Simulation summary

AlCTa$_{2}$ [P6$_{3}$/mmc], B$_\text{i}$ diffusion, B on the C site with that C atom displaced, fastest direction, in the (001) plane, 1 bar each of B$_{2}$H$_{6}$ and H$_{2}$, dilute limit, no compound formation | RPBE + harmonic transition-state theory on rescaled r²SCAN geometries and vibrations (remark: not checked against measurements; the lowest interstitial has a host atom off its site, which may take a high barrier to reach; in the undisturbed crystal it would dissolve less, bind to vacancies more strongly and perhaps move faster; reaching this path from the most stable site may cost more) | log₁₀ of the permeability Φ (atoms m⁻¹ s⁻¹) at 100 °C -2.4
Ni [Fm-3m], P$_\text{i}$ diffusion, ferromagnetic, 1 bar P2, assuming a dilute solution and no compound formation | RPBE + harmonic transition-state theory (remark: not checked against measurements) | log₁₀ of the permeability Φ (atoms m⁻¹ s⁻¹) at 100 °C -1.6 | log₁₀ of the permeability Φ (atoms m⁻¹ s⁻¹) at 400 °C 7.3 | log₁₀ of the permeability Φ (atoms m⁻¹ s⁻¹) at 800 °C 11.5
NV [P-6m2], F$_\text{i}$ diffusion, kick-out of N by F, fastest direction, nearly isotropic, 1 bar F$_{2}$, dilute limit, no compound formation | r²SCAN+rVV10 + harmonic transition-state theory on rescaled r²SCAN geometries and vibrations (remark: not checked against measurements; a lower path may have been missed) | log₁₀ of the permeability Φ (atoms m⁻¹ s⁻¹) at 100 °C -63.0 | log₁₀ of the permeability Φ (atoms m⁻¹ s⁻¹) at 400 °C -26.8 | log₁₀ of the permeability Φ (atoms m⁻¹ s⁻¹) at 800 °C -10.0
TiAl3 [I4/mmm], Ar migration by the interstitial mechanism, at rest Ar takes a site of Al and pushes that atom out, in the fastest direction, within the (001) plane, under 1 bar of Ar, as if the solution stayed dilute and no compound formed | r²SCAN+rVV10 + harmonic transition-state theory on rescaled r²SCAN geometries and vibrations (remark: not checked against measurements; the lowest interstitial has a host atom off its site, which may take a high barrier to reach; in the undisturbed crystal it would dissolve less, bind to vacancies much more strongly and perhaps move faster; one saddle of the network is mostly a move of host atoms, with an assumed prefactor; reaching this path from the most stable site may cost more) | log₁₀ of the permeability Φ (atoms m⁻¹ s⁻¹) at 100 °C -115.3 | log₁₀ of the permeability Φ (atoms m⁻¹ s⁻¹) at 400 °C -56.9 | log₁₀ of the permeability Φ (atoms m⁻¹ s⁻¹) at 800 °C -29.8
Pd [Fm-3m], I$_\text{i}$ diffusion, p(I2) = 1 bar, dilute-solution approximation, compound formation neglected | PBEsol + harmonic transition-state theory on rescaled r²SCAN geometries and vibrations (remark: not checked against measurements; run without spin, though r2SCAN would give the crystal moments; the small cell strains the interstitial, raising its energy; the small cell strains the saddle, raising its energy; one saddle of the network is mostly a move of host atoms, with an assumed prefactor) | log₁₀ of the permeability Φ (atoms m⁻¹ s⁻¹) at 100 °C -50.4 | log₁₀ of the permeability Φ (atoms m⁻¹ s⁻¹) at 400 °C -19.7 | log₁₀ of the permeability Φ (atoms m⁻¹ s⁻¹) at 800 °C -5.4
B$_{2}$Nb [P6/mmm], F$_\text{i}$ diffusion, parallel to the (001) plane, where diffusion is fastest, p(F$_{2}$) = 1 bar, dilute limit, compound formation neglected | r²SCAN+rVV10 + harmonic transition-state theory on rescaled r²SCAN geometries and vibrations (remark: not checked against measurements; the real crystal is probably full of vacancies, unlike this ideal one) | log₁₀ of the permeability Φ (atoms m⁻¹ s⁻¹) at 100 °C -32.2 | log₁₀ of the permeability Φ (atoms m⁻¹ s⁻¹) at 400 °C -10.0 | log₁₀ of the permeability Φ (atoms m⁻¹ s⁻¹) at 800 °C 0.3
Al$_{3}$Ni$_{2}$ [P-3m1], F$_\text{i}$ diffusion, parallel to the (001) plane, where diffusion is fastest, p(F$_{2}$) = 1 bar, dilute limit, compound formation neglected | r²SCAN + harmonic transition-state theory (remark: not checked against measurements; the barrier within one plane is at rougher settings; one saddle of the network is mostly a move of host atoms, with an assumed prefactor; one hop wasn't confirmed by a DFT saddle, so a barrier may be higher; reaching this path from the most stable site may cost more; beyond the dilute limit, so only a formal value) | log₁₀ of the permeability Φ (atoms m⁻¹ s⁻¹) at 100 °C 37.1 | log₁₀ of the permeability Φ (atoms m⁻¹ s⁻¹) at 400 °C 28.6 | log₁₀ of the permeability Φ (atoms m⁻¹ s⁻¹) at 800 °C 24.8
TaSi2 [P6222], O migration by the interstitial mechanism, in the fastest direction, within the (001) plane, under 1 bar each of H2O and H2, as if the solution stayed dilute and no compound formed | r²SCAN+rVV10 + harmonic transition-state theory on rescaled r²SCAN geometries and vibrations (remark: not checked against measurements; reaching this path from the most stable site may cost more) | log₁₀ of the permeability Φ (atoms m⁻¹ s⁻¹) at 100 °C -15.4 | log₁₀ of the permeability Φ (atoms m⁻¹ s⁻¹) at 400 °C 0.4 | log₁₀ of the permeability Φ (atoms m⁻¹ s⁻¹) at 800 °C 7.8
TaN [P-62m], S migration by the interstitial mechanism, at rest S takes a site of N and pushes that atom out, in the fastest direction, along [001], under 1 bar each of H2S and H2, as if the solution stayed dilute and no compound formed | r²SCAN + harmonic transition-state theory (remark: not checked against measurements; the small cell strains the interstitial, raising its energy; the small cell strains the saddle, raising its energy; one saddle of the network is mostly a move of host atoms, with an assumed prefactor; a lower path may have been missed) | log₁₀ of the permeability Φ (atoms m⁻¹ s⁻¹) at 100 °C -107.0 | log₁₀ of the permeability Φ (atoms m⁻¹ s⁻¹) at 400 °C -50.8 | log₁₀ of the permeability Φ (atoms m⁻¹ s⁻¹) at 800 °C -24.7
NiSi2 [Fm-3m], O migration by the interstitial mechanism, under 1 bar each of H2O and H2, as if the solution stayed dilute and no compound formed | RPBE + harmonic transition-state theory on rescaled r²SCAN geometries and vibrations (remark: not checked against measurements) | log₁₀ of the permeability Φ (atoms m⁻¹ s⁻¹) at 100 °C -11.5 | log₁₀ of the permeability Φ (atoms m⁻¹ s⁻¹) at 400 °C 2.9 | log₁₀ of the permeability Φ (atoms m⁻¹ s⁻¹) at 800 °C 9.7
Si$_{3}$Ti$_{5}$ [P6$_{3}$/mcm], He$_\text{i}$ diffusion, fast axis [001], p(He) = 1 bar, dilute-limit approximation, compound formation neglected | RPBE + harmonic transition-state theory on rescaled r²SCAN geometries and vibrations (remark: not checked against measurements) | log₁₀ of the permeability Φ (atoms m⁻¹ s⁻¹) at 100 °C -19.8 | log₁₀ of the permeability Φ (atoms m⁻¹ s⁻¹) at 400 °C -3.3 | log₁₀ of the permeability Φ (atoms m⁻¹ s⁻¹) at 800 °C 4.4
NZr [Fm-3m], P$_\text{i}$ diffusion, resting configuration: P substitutes for N and expels it, in 1 bar PH$_{3}$ + 1 bar H$_{2}$, ideal dilute solution without compound formation | r²SCAN + harmonic transition-state theory (remark: not checked against measurements; the small cell strains the saddle, raising its energy) | log₁₀ of the permeability Φ (atoms m⁻¹ s⁻¹) at 100 °C -92.5 | log₁₀ of the permeability Φ (atoms m⁻¹ s⁻¹) at 400 °C -40.8 | log₁₀ of the permeability Φ (atoms m⁻¹ s⁻¹) at 800 °C -16.7
RuSi [Pm-3m], Br$_\text{i}$ diffusion, via kick-out of Si by Br, p(Br$_{2}$) = 1 bar, assuming the dilute limit and no compound formation | PBEsol + harmonic transition-state theory on rescaled r²SCAN geometries and vibrations (remark: not checked against measurements; the small cell strains the interstitial, raising its energy; the small cell strains the saddle, raising its energy; one saddle of the network is mostly a move of host atoms, with an assumed prefactor; the barrier differs much at the rougher settings that chose the path) | log₁₀ of the permeability Φ (atoms m⁻¹ s⁻¹) at 100 °C -136.2 | log₁₀ of the permeability Φ (atoms m⁻¹ s⁻¹) at 400 °C -67.6 | log₁₀ of the permeability Φ (atoms m⁻¹ s⁻¹) at 800 °C -35.8
HfN [Fm-3m], P$_\text{i}$ diffusion, resting configuration: P substitutes for N and expels it, in 1 bar PH$_{3}$ + 1 bar H$_{2}$, ideal dilute solution without compound formation | RPBE + harmonic transition-state theory on rescaled r²SCAN geometries and vibrations (remark: not checked against measurements; the small cell strains the interstitial, raising its energy; the small cell strains the saddle, raising its energy) | log₁₀ of the permeability Φ (atoms m⁻¹ s⁻¹) at 100 °C -96.2 | log₁₀ of the permeability Φ (atoms m⁻¹ s⁻¹) at 400 °C -42.9 | log₁₀ of the permeability Φ (atoms m⁻¹ s⁻¹) at 800 °C -18.1
Mo2C [Pbcn], O migration by the interstitial mechanism, in the fastest direction, along [001], under 1 bar of O2, as if the solution stayed dilute and no compound formed | RPBE + harmonic transition-state theory on rescaled r²SCAN geometries and vibrations (remark: not checked against measurements; the lowest interstitial has a host atom off its site, which may take a high barrier to reach; in the undisturbed crystal it would dissolve less, bind to vacancies more strongly and perhaps move faster; reaching this path from the most stable site may cost more) | log₁₀ of the permeability Φ (atoms m⁻¹ s⁻¹) at 100 °C 4.0 | log₁₀ of the permeability Φ (atoms m⁻¹ s⁻¹) at 400 °C 9.8 | log₁₀ of the permeability Φ (atoms m⁻¹ s⁻¹) at 800 °C 12.6
Re [P6$_{3}$/mmc], C$_\text{i}$ diffusion, fast-diffusion direction, which lies in the (001) plane, CH$_{4}$/H$_{2}$ atmosphere at 1 bar per gas, dilute-limit model excluding compound formation | RPBE + harmonic transition-state theory on rescaled r²SCAN geometries and vibrations (remark: the same calculation in r2SCAN missed its lab check on diffusivities; beyond the dilute limit, so only a formal value) | log₁₀ of the permeability Φ (atoms m⁻¹ s⁻¹) at 800 °C 11.2
MoN [Pnma], O migration by the interstitial mechanism, at rest O takes a site of N and pushes that atom out, in the fastest direction, along [010], under 1 bar of O2, as if the solution stayed dilute and no compound formed | r²SCAN + harmonic transition-state theory (remark: not checked against measurements; the defect's cell may have distorted, which slightly raises its energy; the lowest interstitial has a host atom off its site, which may take a high barrier to reach; in the undisturbed crystal it would dissolve less, bind to vacancies much more strongly and perhaps move faster; the small cell strains the saddle, raising its energy; one saddle of the network is mostly a move of host atoms, with an assumed prefactor; one hop wasn't confirmed by a DFT saddle, so a barrier may be higher; a lower path may have been missed; reaching this path from the most stable site may cost more) | log₁₀ of the permeability Φ (atoms m⁻¹ s⁻¹) at 100 °C -29.2 | log₁₀ of the permeability Φ (atoms m⁻¹ s⁻¹) at 400 °C -8.4 | log₁₀ of the permeability Φ (atoms m⁻¹ s⁻¹) at 800 °C 1.3
N$_{2}$TaTi [I4$_{1}$/amd], F$_\text{i}$ diffusion, fastest diffusion direction, nearly isotropic, p(HF) = p(H$_{2}$) = 1 bar, assuming a dilute solution and no compound formation | PBEsol + harmonic transition-state theory on rescaled r²SCAN geometries and vibrations (remark: not checked against measurements; the real crystal is probably full of vacancies, unlike this ideal one) | log₁₀ of the permeability Φ (atoms m⁻¹ s⁻¹) at 100 °C -60.2 | log₁₀ of the permeability Φ (atoms m⁻¹ s⁻¹) at 400 °C -25.4 | log₁₀ of the permeability Φ (atoms m⁻¹ s⁻¹) at 800 °C -9.2